crystal; space group; functional; remark; E_f [eV/atom]
AgAs4Ba2Li3Sr2; Imm2; MS1; doubtful: it includes the strain energy of another functional's geometry; -1.02
Sc3Sn; P6_3/mmc; DFT (LDA); doubtful: it includes the strain energy of another functional's geometry; -0.49
CuAgCdSnSSe3; P1; DFT-PBEsol; -; -0.34
Ti2VAu; P42/mmc; r²SCAN+SOC; -; -0.33
tetragonal YNbO4; I41/a; TM; -; -3.30
Co2FeIn4; I4/mmm; DFT-HSE06; doubtful: the cell isn't fully relaxed; 0.10
AgAlMg2; P6_3/mmc; DFT (LDA); doubtful: it includes the strain energy of another functional's geometry; -0.13
AuPt4; R-3m; DFT-r2SCAN; -; 0.02